DFT results

* Nb<sub>6</sub>CoGa<sub>3</sub> [Amm2, orthorhombic], (131) face: DFT (r2SCAN) surface formation energy 2.2 J m-2
* ScAlO<sub>3</sub> [R-3, rhombohedral]: DFT (r2SCAN) shear modulus μ 106 GPa, Young modulus 274 GPa; vs observed: ScAlO3 (perovskite, Pnma): shear modulus 140 GPa (isotropic aggregate value)
* LuCo2Sn [Fm-3m]: DFT (r2SCAN) shear modulus μ 78 GPa, Young modulus 191 GPa
* Dy<sub>2</sub>Mn<sub>2</sub>O<sub>7</sub> [Fd-3m, cubic]: hybrid DFT (HSE06) (remark: 4f levels left out) calculated E<sub>gap</sub> 2.7 eV
* Co<sub>4</sub>OsPt<sub>3</sub> [P-6m2, hexagonal]: DFT (r2SCAN) B<sub>0</sub> 253 GPa
* Sr<sub>2</sub>MnGe<sub>3</sub>(PO<sub>4</sub>)<sub>6</sub> [P-1, triclinic], compare: mixture: DFT (PBEsol) volume V from the PBE functional revised for solids (PBEsol) 12.12 Å³ per atom, formation energy calculated with the PBEsol functional -2.254 eV atom⁻¹, maximum local magnetic moment (PBEsol) 4.11 Bohr magnetons
* Mg<sub>8</sub>ScZr<sub>7</sub>N<sub>16</sub> [P-42m, tetragonal]: DFT (r2SCAN) formation energy from the elements -1.6 eV atom⁻¹
* Li<sub>3</sub>Ca<sub>3</sub>RhPd<sub>2</sub> [P-62m, hexagonal]: BEEF-vdW magnetic moment 0.0 μ_B/atom
* Fe<sub>2</sub>Ni<sub>6</sub>P [Cmmm, orthorhombic], (010) face: RPBE (remark: relaxed again to a volume 12% larger than its try's) E<sub>ads</sub>(N) from RPBE -0.13 eV, E<sub>ads</sub>(O) from RPBE 0.50 eV, DFT-RPBE ΔΔE_ads(N − O) -0.64 eV
* Ta4GeC3 [P63/mmc]: DFT (r2SCAN) magnetic moment 0.0 μ_B/atom
* W<sub>2</sub>MoGaSi<sub>5</sub> [C2, monoclinic]: DFT (r2SCAN) magnetic moment 0.0 μ_B/atom
* Mg<sub>3</sub>N<sub>2</sub> [Ia-3, cubic]: DFT (r2SCAN) density ρ 2.74 g cm⁻³, formation energy ΔE<sub>cp</sub> relative to the most competing phases -366 meV/atom, cohesive energy 3.86 eV atom⁻¹; vs observed: density 2.712 g/cm³ (298 K), cohesive energy 439.58 kcal/mol (0 K)
* TiTaC [P-1, triclinic]: DFT (PBEsol) magnetic moment 0.0 μ_B/atom
* SrAu [Cmcm, orthorhombic]: r2SCAN+rVV10 B<sub>0</sub> 46 GPa
* PbNiV<sub>2</sub>O<sub>8</sub> [C2/m, monoclinic]: r2SCAN+U largest atomic magnetic moment 1.70 Bohr magnetons, magnetic polarization J 0.00 T, energy of the lowest non-ferromagnetic order relative to the ferromagnetic state -1 meV per magnetic atom
* Lu<sub>3</sub>SiC [Cmcm, orthorhombic]: DFT (r2SCAN) mean atomic volume 20 Å³ per atom
* ZnNb<sub>5</sub>S<sub>12</sub> [P2/c, monoclinic]: optB88-vdW density ρ 4.24 g cm⁻³, formation energy ΔE<sub>cp</sub> relative to the most competing phases 119 meV/atom, DOS(E<sub>F</sub>) 0.58 per eV per atom
* Sr<sub>2</sub>Ca<sub>2</sub>Be<sub>3</sub>(SO<sub>4</sub>)F<sub>12</sub> [P-4m2, tetragonal]: r2SCAN+rVV10 calculated E<sub>gap</sub> 7.1 eV
* IrPt<sub>6</sub>Ge [Fm-3m, cubic]: DFT (r2SCAN) B<sub>0</sub> 263 GPa
* La<sub>17</sub>GdCu<sub>6</sub>O<sub>36</sub> [Cm, monoclinic]: r2SCAN+U (remark: the magnetic order is undecided) magnetic moment 0.1 μ_B/atom
* BiAl2AsO6 [P-1]: r2SCAN0 calculated smallest valence-to-conduction band separation at the same k-point 5.13 eV, density ρ 5.25 g cm⁻³, formation energy ΔE<sub>cp</sub> relative to the most competing phases 26 meV/atom
* CoIn2S4 [Fd-3m]: hybrid DFT (HSE06) calculated E<sub>gap</sub> 2.0 eV
* YIrTe<sub>4</sub> [Pnma, orthorhombic]: r2SCAN+rVV10 magnetic moment 0.0 μ_B/atom
* Sc<sub>7</sub>AlO<sub>12</sub> [R-3, rhombohedral]: hybrid DFT (HSE06) calculated smallest valence-to-conduction band separation at the same k-point 6.33 eV, density ρ 3.89 g cm⁻³
* Sr3Bi2Al2O3 [P3]: r2SCANh formation energy from the elements -2.1 eV atom⁻¹
* sodalite-type ZnO: hybrid DFT (HSE06) calculated smallest valence-to-conduction band separation at the same k-point 2.68 eV, density ρ 4.62 g cm⁻³, formation energy ΔE<sub>cp</sub> relative to the most competing phases 70 meV/atom; vs observed: ZnO (adamantine, P63mc): band gap 3.3 eV (300 K); ZnO (zincite, P63mc): density 5.7 g/cm³
* AgHf<sub>3</sub>Ti<sub>6</sub>S<sub>18</sub> [P-3m1, trigonal]: DFT (r2SCAN) shear modulus μ 21 GPa, Young modulus 52 GPa
* Ni<sub>2</sub>GaSi<sub>3</sub> [Pn-3m, cubic]: revTPSS mean atomic volume 13 Å³ per atom
* CsRbZn<sub>8</sub>Sb<sub>2</sub>Te<sub>6</sub>O<sub>32</sub> [P2, monoclinic]: DFT (r2SCAN) formation energy from the elements -1.4 eV atom⁻¹
* MgTi<sub>2</sub>N<sub>3</sub> [Immm, orthorhombic], (001) face, sites: 1: RPA, on RPBE's structures H adsorption energy (RPA) 0.44 eV
* Zr<sub>2</sub>Fe<sub>3</sub>Co [R-3m, rhombohedral], (10-11) face: DFT (r2SCAN) surface formation energy 2.4 J m-2
* ZrBi3 [P21/m], (001) surface: r2SCAN+D4 E<sub>vac</sub> − E<sub>F</sub> 4.1 eV